ordered Mo0.5W0.5N in No. 123 by DFT (PBE) → density 12.44 g/cm³, mean distance to the nearest neighbour 2.166 Å, lattice constant a 3.080 Å, lattice constant c 4.332 Å, mean distance from the Mo site to its 6 nearest neighbours 2.174 Å
ordered AsSbSe1.5Te1.5 in No. 8 by PBE+D3(BJ) → density 6.297 g/cm³, mean distance to the nearest neighbour 2.667 Å, lattice constant a 14.19 Å, lattice constant b 3.985 Å, lattice constant c 9.509 Å, β of the conventional cell 96.31 °
ReRh3 in P63/mmc by DFT (PBE) → density 14.52 g/cm³, mean distance to the nearest neighbour 2.679 Å, lattice constant a 5.482 Å, lattice constant c 4.349 Å, mean distance from the Re site to its 12 nearest neighbours 2.710 Å
Ag3Sn in Pm-3m by DFT-LDA → density 10.45 g/cm³, mean distance to the nearest neighbour 2.918 Å, lattice constant a 4.126 Å, mean distance from the Sn site to its 12 nearest neighbours 2.918 Å; vs experiment: Ag3Sn (Cu3Ti type (oP8), Pmmn): density 9.93 g/cm³